Simulation summary

InGaZnO₄ (amorphous), Zn atom (bonded to 4 O at 1.93 to 2.10 Å), melt-quench model no. 4, without defects / LAK on r2SCAN geometries (remark: such values missed their lab check; a learned potential made the glass) / ⁶⁷Zn quadrupolar coupling constant C_Q -17.8 MHz